DFT results

crystal	case	functional	largest O-Ti-O angle [degrees]
gaseous Ti(NCO)(OMe)3⁺	doublet, cation of: (isocyanato)trimethoxotitanium	ωB97X-D3(BJ)	115
gaseous Ti(NHMe)(OMe)3⁻	doublet, anion of: trimethoxo(methylamido)titanium	ωB97X-D3(BJ)	116